HSE06 hybrid DFT predicts that the (101) surface of AuAlS2 [P42/m] (12.5 Å film) has a calculated lowest direct bandgap of 3.814 eV.
r2SCAN+rVV10 gives the point defect C_O (next to 2 Ni and 1 W) in NiWO4 [P2/c] (site fraction 1/16) (remark: not the ground state) a total magnetic moment per cell of 8 Bohr magnetons and a largest single-site spin moment (m_max) of 1.693 Bohr magnetons.
r2SCAN meta-GGA predicts that the (001) surface of rock-salt NaCl [Fm-3m] (14.0 Å film) has a surface energy per unit area of 0.20 J/m2. Measurements on the (001) surface of NaCl (Fm-3m) find a surface energy of 0.3 J/m² ((001) face, extrapolated to 0 K, cleavage or contact angle).
DFT (PBEsol) gives the point defect Ni_Co in Fe2Co [P-6m2] (25% Ni doping) (remark: doubtful: the cells may be in different spin or electronic states, so their differences needn't come from the stated change) a cell parameter a of 2.434 Å, a cell parameter along the c axis of 11.72 Å, a mean distance between the dopant and its 12 nearest neighbours of 2.451 Å and a relative change in mean atomic volume of 1.936 %.
AM05 predicts that the neutral point defect Mg_Y in SrMg9Y2 [R-3m] (48-site supercell) has an electronic density of states near the Fermi level (within about 0.4 eV) of 0.787 states/eV per atom.
r2SCAN meta-GGA gives the point defect Re_Ir in Ir (3.7% Re doping) (remark: doubtful) an electronic density of states near the Fermi level (within about 0.4 eV) of 0.766 states/eV per atom.
DFT (PBEsol) gives a (11-20) slab of MgLa2NbO6 [R-3] (t_film = 8.6 Å) a surface energy per unit area of 1.02 J/m2.
r2SCAN meta-GGA gives a (100) slab of LaRuFeSi2 [I-4m2] (t_film = 6.2 Å) (remark: doubtful) an E_vac − EF of 3.77 eV.
HSE06 hybrid DFT gives a (11-20) slab of NiAs-type AlP (t_film = 7.2 Å) an ionisation energy of 6.25 eV.
HSE06 hybrid DFT predicts that a (11-20) slab of ordered Cs0.5K0.5CdP [P-3m1] (t_film = 8.8 Å) has a calculated lowest direct bandgap of 1.649 eV.
r2SCAN meta-GGA gives a (10-11) slab of RhPd [P-3m1] (t_film = 9.1 Å) an average nearest-neighbor distance of 2.624 Å, a slab thickness between the outermost nuclei of 8.850 Å and a minimum distance between any two atoms of 2.571 Å.
SevenNet-0 (machine-learned potential) predicts that Hf2NbIr9 [P-3m1] has a shear sound speed (polycrystalline) of 1.759 km/s and a Debye temperature (elastic) of 238.1 K.
r2SCAN meta-GGA gives the neutral point defect H_i in CoPt4Ni3Si4 [Pm] (pure-element reservoirs, 24-atom supercell) a defect formation enthalpy ΔHf of 0.99 eV.
HSE06 hybrid DFT predicts that a (001) slab of LaVO4 [I41/a] (t_film = 14.8 Å) has an ionisation energy of 7.82 eV.
r2SCAN meta-GGA gives the neutral point defect Nb_Ta (next to 6 Mo, 2 Nb and 6 Ta) in Ta4NbMo3 [Pmmm] (pure-element reservoirs, 32-atom supercell) a defect formation enthalpy ΔHf of 0.08 eV.
DFT-LDA predicts that the point defect N_Si (site 2 of 4) in SnSi2 [P2/m] (site fraction 1/16) (remark: doubtful: the moment doesn't fit the electron count, so bands are partly filled on this k-mesh) has a total magnetic moment per cell of 0.624 Bohr magnetons and a largest single-site spin moment (m_max) of 0.261 Bohr magnetons.
mBEEF gives a (100) slab of CaRhSi [P4/nmm] (t_film = 10.2 Å) an E_vac − EF of 3.49 eV.
HSE12 gives the neutral point defect Te_Sb in Ag2SnSbTe4 [P2/m] (32-site supercell) an electronic density of states near the Fermi level (within about 0.4 eV) of 0.230 states/eV per atom.
DFT (PBEsol) gives the neutral point defect Au_Zn in Y4Au3Zn [P4/mmm] (pure-element reservoirs, 32-atom supercell) a defect formation enthalpy ΔHf of -0.90 eV.
DFT (PBEsol) predicts that a neutral C-on-N antisite in CrTiCN [P-1] (32-atom cell) has an average displacement of first-nearest-neighbor atoms away from the defect site of -0.059 Å and a displacement d_max of the most displaced host atom of 0.216 Å.
HSE06 hybrid DFT predicts that the neutral point defect V_Se (site 3 of 3) in Ba2ZnSe3 [Pnma] (48-site supercell) has a calculated maximum bandgap in the neighbourhood of the Fermi energy of 1.525 eV and a calculated electronic gap between occupied and empty levels of 1.525 eV.
r2SCAN meta-GGA gives Hf2V3Rh [R-3m] a cell parameter a of 5.134 Å and a cell parameter along the c axis of 12.71 Å.
DFT (PBEsol) gives FeCo3Ga2 [P-3m1] a ΔHf of -0.26 eV atom⁻¹.
r2SCAN+D3(BJ) predicts that the neutral point defect O_i in HfTi2SnS8 [P2/m] (pure-element reservoirs, 24-atom supercell) has a defect formation enthalpy ΔHf of -1.01 eV.